Computed values

Calculations on a Si vacancy adjacent to a C vacancy (V_{Si}–V_{C}) in 3C-SiC (3C polytype, charge +1, spin 3/2, about C3v symmetry, nucleus: C with 4 Si at 1.88 to 1.89 Å, 2.92 Å from the atom with the most spin, mean of 3 alike) with DD-PBE0 on HSE06 geometries (remark: a state with opposed spins is lower; not HSE06's ground state) yield a ¹³C Fermi contact term a of 5.68 MHz, a dipolar ¹³C hyperfine coupling constant T (A∥ = a_iso + 2T) of 1.59 MHz and a local spin population from Voronoi analysis of 0.043 electrons.
Calculations on Cl at a substitutional site (Cl_{C}) in cubic C (space group No. 227) (charge -1, spin 1, about C2v symmetry, nucleus: C with 4 C at 1.48 to 1.56 Å, 1.48 Å from the atom with the most spin, mean of 4 alike) with hybrid DFT (HSE06) yield a ¹³C Fermi contact term a of -12.0 MHz, a dipolar ¹³C hyperfine coupling constant T (A∥ = a_iso + 2T) of 0.50 MHz, a local spin population from Voronoi analysis of -0.003 electrons, an integrated s spin density inside the atomic PAW sphere of -0.004 electrons and a p-orbital spin population in the atom's PAW sphere of -0.017 electrons.